We ran LDA (CP2K, unrelaxed, minimal basis) on a Σ3(111) grain boundary in Cu, second form, with O in hole 1, in a 9-fold cell and found that its specific grain boundary resistance is 0.3113 fΩ m².
We ran r2SCAN (VASP, on a learned potential's structure, coarse mesh) on a Σ5(210) copper grain boundary with carbon occupying interstitial position 1 and found that its per-defect segregation energy is -0.926 eV and its γGB is -0.0224 J m⁻².